{"compound": "gaseous SnMe(NH2)", "system": "name: amido(methyl)tin", "method": "ωB97X-D3(BJ)", "Hirshfeld partial charge on tin [e]": 0.35, "sum of Hirshfeld atomic charges over the CH3 ligand [e]": -0.18, "net Hirshfeld charge on the amido (NH2) group [e]": -0.17}
{"compound": "gaseous Sn(GeH3)Cl3⁻", "system": "doublet, anion of: trichloro(germyl)tin", "method": "ωB97X-D3(BJ)", "Hirshfeld partial charge on tin [e]": 0.24, "Hirshfeld charge on the germyl ligand [e]": -0.16, "least positive Hirshfeld partial charge among the chlorine atoms [e]": -0.39, "maximum Hirshfeld partial charge among the Cl atoms [e]": -0.31, "Hirshfeld Nα − Nβ for the Sn atom": 0.48, "Hirshfeld spin population on the germyl ligand": 0.11}
{"compound": "gaseous SnCl4⁺", "system": "doublet, cation of: tin tetrachloride", "method": "ωB97X-D3(BJ)", "Hirshfeld partial charge on tin [e]": 0.70, "least positive Hirshfeld partial charge among the chlorine atoms [e]": 0.01, "maximum Hirshfeld partial charge among the Cl atoms [e]": 0.14, "Hirshfeld Nα − Nβ for the Sn atom": 0.01, "min. Hirshfeld spin on one Cl atom": 0.00, "highest chlorine atomic spin population (Hirshfeld)": 0.50}
{"compound": "gaseous SnMe(NMe2)⁻", "system": "doublet, anion of: (dimethylamido)(methyl)tin", "method": "ωB97X-D3(BJ)", "Hirshfeld partial charge on tin [e]": -0.24, "sum of Hirshfeld atomic charges over the CH3 ligand [e]": -0.32, "Hirshfeld charge of the dimethylamido group [e]": -0.45, "Hirshfeld Nα − Nβ for the Sn atom": 0.83, "Hirshfeld-partitioned spin population of the methyl fragment": 0.06, "Hirshfeld α − β electron population of the N(CH₃)₂ fragment": 0.10}
{"compound": "gaseous SnMe2(SiH3)⁻", "system": "singlet, anion of: dimethyl(silyl)tin", "method": "ωB97X-D3(BJ)", "Hirshfeld partial charge on tin [e]": -0.10, "charge per CH3 ligand (Hirshfeld) [e]": -0.28, "Hirshfeld charge of the silyl group [e]": -0.33}
{"compound": "gaseous SnF4(PH3)⁻", "system": "doublet, in loosely held pieces, anion of: tetrafluoro(phosphine)tin", "method": "ωB97X-D3(BJ)", "Hirshfeld partial charge on tin [e]": 0.49, "least positive Hirshfeld partial charge among the fluorine atoms [e]": -0.38, "maximum Hirshfeld partial charge among the F atoms [e]": -0.34, "Hirshfeld Nα − Nβ for the Sn atom": 0.61, "min. Hirshfeld spin on one F atom": 0.04, "highest fluorine atomic spin population (Hirshfeld)": 0.15}
{"compound": "gaseous SnH3Me⁻", "system": "doublet, anion of: trihydrido(methyl)tin", "method": "ωB97X-D3(BJ)", "remark": "the ion is at best metastable", "Hirshfeld partial charge on tin [e]": -0.11, "lowest Hirshfeld charge on a terminal H atom bonded to the central Sn [e]": -0.21, "highest Hirshfeld charge on a terminal H atom bonded to the central Sn [e]": -0.17, "sum of Hirshfeld atomic charges over the CH3 ligand [e]": -0.30, "Hirshfeld Nα − Nβ for the Sn atom": 0.55, "minimum spin population (Hirshfeld) of a terminal hydrogen atom bound to the central tin": 0.01}
{"compound": "gaseous SnCl3(OtBu)", "system": "name: (tert-butoxo)trichlorotin", "method": "ωB97X-D3(BJ)", "Hirshfeld partial charge on tin [e]": 0.61, "net charge on each Cl atom from Hirshfeld population analysis [e]": -0.16, "OtBu Hirshfeld charge [e]": -0.13}
{"compound": "gaseous SnHEt⁻", "system": "doublet, anion of: ethylhydridotin", "method": "ωB97X-D3(BJ)", "Hirshfeld partial charge on tin [e]": -0.42, "Hirshfeld charge of the monatomic H ligand on the Sn center [e]": -0.20, "Hirshfeld (stockholder) charge of the coordinated ethyl group [e]": -0.38, "Hirshfeld Nα − Nβ for the Sn atom": 0.88, "Hirshfeld spin population of the monatomic H ligand on the central Sn": 0.02, "Hirshfeld spin population on the ethyl ligand": 0.09}
{"compound": "gaseous SnF4(C2H4)⁺", "system": "doublet, in loosely held pieces, cation of: (ethylene)tetrafluorotin", "method": "ωB97X-D3(BJ)", "Hirshfeld partial charge on tin [e]": 1.04, "least positive Hirshfeld partial charge among the fluorine atoms [e]": -0.21, "maximum Hirshfeld partial charge among the F atoms [e]": -0.20, "Hirshfeld Nα − Nβ for the Sn atom": 0.01, "min. Hirshfeld spin on one F atom": 0.00, "highest fluorine atomic spin population (Hirshfeld)": 0.04}
{"compound": "gaseous SnCl3(SMe)", "system": "name: trichloro(methanethiolato)tin", "method": "ωB97X-D3(BJ)", "Hirshfeld partial charge on tin [e]": 0.52, "least positive Hirshfeld partial charge among the chlorine atoms [e]": -0.17, "maximum Hirshfeld partial charge among the Cl atoms [e]": -0.16, "Hirshfeld charge on the methanethiolato ligand [e]": -0.02}
{"compound": "gaseous SnMe3(NCO)⁻", "system": "doublet, anion of: (isocyanato)trimethyltin", "method": "ωB97X-D3(BJ)", "Hirshfeld partial charge on tin [e]": 0.35, "least positive Hirshfeld charge on one methyl ligand [e]": -0.27, "q_max (Hirshfeld, single CH3 ligand) [e]": -0.22, "Hirshfeld charge on the isocyanato ligand [e]": -0.63, "Hirshfeld Nα − Nβ for the Sn atom": 0.57, "min. Hirshfeld spin pop., single CH3 ligand": 0.04}
{"compound": "gaseous SnHBr⁻", "system": "doublet, anion of: bromohydridotin", "method": "ωB97X-D3(BJ)", "Hirshfeld partial charge on tin [e]": -0.35, "Hirshfeld partial charge on hydrogen [e]": -0.19, "Hirshfeld partial charge on bromine [e]": -0.46, "Hirshfeld Nα − Nβ for the Sn atom": 0.92, "Hirshfeld Nα − Nβ for the H atom": 0.03, "Hirshfeld Nα − Nβ for the Br atom": 0.06}
{"compound": "gaseous SnH(OH)3⁻", "system": "doublet, anion of: hydridotrihydroxotin", "method": "ωB97X-D3(BJ)", "Hirshfeld partial charge on tin [e]": 0.24, "Hirshfeld charge of the monatomic H ligand on the Sn center [e]": -0.15, "minimum q_Hirshfeld among the OH ligands [e]": -0.39, "max. Hirshfeld charge per OH ligand [e]": -0.35, "Hirshfeld Nα − Nβ for the Sn atom": 0.57, "Hirshfeld spin population of the monatomic H ligand on the central Sn": 0.21}
{"compound": "gaseous SnMe3(acac)⁻", "system": "doublet, anion of: (acetylacetonato)trimethyltin", "method": "ωB97X-D3(BJ)", "Hirshfeld partial charge on tin [e]": 0.59, "least positive Hirshfeld charge on one methyl ligand [e]": -0.27, "q_max (Hirshfeld, single CH3 ligand) [e]": -0.20, "Hirshfeld charge on the acac ligand [e]": -0.92, "Hirshfeld Nα − Nβ for the Sn atom": 0.02, "Hirshfeld ρs per Me ligand": 0}
{"compound": "gaseous SnH", "system": "name: tin monohydride", "method": "ωB97X-D3(BJ)", "Hirshfeld partial charge on tin [e]": 0.14, "Hirshfeld partial charge on hydrogen [e]": -0.14, "Hirshfeld Nα − Nβ for the Sn atom": 0.97, "Hirshfeld Nα − Nβ for the H atom": 0.03}